Computed values

orthorhombic MnLiNa2As2 (Ibam, #72) by DFT (r2SCAN) => magnetic moment per atom 0.7 μ_B/atom
tetragonal AcS2 (P4bm, #100) by DFT (r2SCAN) => magnetic moment per atom 0.0 μ_B/atom
triclinic AlSc3YLa3O12 (P1, #1) by DFT (r2SCAN) => magnetic moment per atom 0.0 μ_B/atom
Ca3Sb (P4/nmm) by DFT (r2SCAN) (remark: the magnetic order is undecided) => magnetic moment per atom 0.0 μ_B/atom
orthorhombic MoRuF6 (Imma, #74) by r2SCAN+U => magnetic moment per atom 0.0 μ_B/atom
triclinic WTaAlO7 (P-1, #2) by r2SCAN+rVV10 => magnetic moment per atom 0.0 μ_B/atom
trigonal copper(I) iodide (CuI) (P-3m1, #164) by r2SCAN+rVV10 => magnetic moment per atom 0.0 μ_B/atom
monoclinic NbAl2O5 (P2_1/c, #14) by DFT (r2SCAN) => magnetic moment per atom 0.0 μ_B/atom
orthorhombic Cr4Si3 (Cmcm, #63) by DFT (r2SCAN) => magnetic moment per atom 0.0 μ_B/atom
PCl5 (P4/nmm) by r2SCAN+rVV10 => magnetic moment per atom 0.0 μ_B/atom
orthorhombic HfGeTe3 (Pnma, #62) by r2SCAN+rVV10 => magnetic moment per atom 0.0 μ_B/atom
Cr2Nb13O15 (C2/m) by DFT (r2SCAN) (remark: the magnetic order is undecided) => magnetic moment per atom 0.0 μ_B/atom
tetragonal Fe3Nb5 (P4/mmm, #123) by DFT (r2SCAN) (remark: the magnetic order is undecided) => magnetic moment per atom 0.4 μ_B/atom
orthorhombic Zn3PtPdIrCoCr (Pmma, #51) by DFT (r2SCAN) => magnetic moment per atom 0.0 μ_B/atom
monoclinic SnFe9 (C2/m, #12) by DFT (r2SCAN) => magnetic moment per atom 2.4 μ_B/atom
triclinic Nb2O2BrF5 (P-1, #2) by rev-vdW-DF2 => magnetic moment per atom 0.0 μ_B/atom
tetragonal Ga2FeMn (I4/mmm, #139) by DFT (r2SCAN) => magnetic moment per atom 0.0 μ_B/atom
cubic Tl4Pd4K3 (I-43m, #217) by DFT (r2SCAN) => magnetic moment per atom 0.0 μ_B/atom
monoclinic SbO2F (P2_1/c, #14) by DFT (r2SCAN) => magnetic moment per atom 0.0 μ_B/atom
Al2CO (Pna21) by DFT (r2SCAN) => magnetic moment per atom 0.0 μ_B/atom
rhombohedral SnCo4Fe5 (R-3m, #166) by DFT (r2SCAN) => magnetic moment per atom 2.0 μ_B/atom
GeTcO4 (Pmn21) by hybrid DFT (HSE06) => magnetic moment per atom 0.0 μ_B/atom
orthorhombic Ga2S9 (Aea2, #41) by r2SCAN+rVV10 => magnetic moment per atom 0.0 μ_B/atom
triclinic ZrCu3O4 (P1, #1) by DFT (r2SCAN) => magnetic moment per atom 0.0 μ_B/atom